Simulation summary

r2SCAN+rVV10//rev-vdW-DF2 gives the reaction Ru(C2H5)Cp(CO)2* → Ru(C2H5)Cp(CO)* + CO* on Ru(10-15) precovered with 8.9 O per nm² (1.69 nm² cell) (remark: the same calculation in rev-vdW-DF2 missed its lab check on clean surfaces' barriers; the layer has a lower arrangement that the search missed; the barrier may be too high, as the path starts above the reactants' lowest state; the layer rearranges into a higher form than its reference, and a lower one may exist; the search may have missed a lower arrangement of the layer) a transition-state level on the energy profile, with the gas-phase reactant as zero of -1.27 eV.
r2SCAN+rVV10//rev-vdW-DF2 gives the surface step chd* → cyclo[CH2CHCHCHCHCH]* + H* on the Mo(110) surface carrying 2.9 preadsorbed (CH3)3CN per nm² (1.75 nm² cell, chd: 1,3-cyclohexadiene) (remark: the same calculation in rev-vdW-DF2 missed its lab check on clean surfaces' barriers; any barrier to entering the layer is left out) a transition-state level on the energy profile, with the gas-phase reactant as zero of -1.45 eV.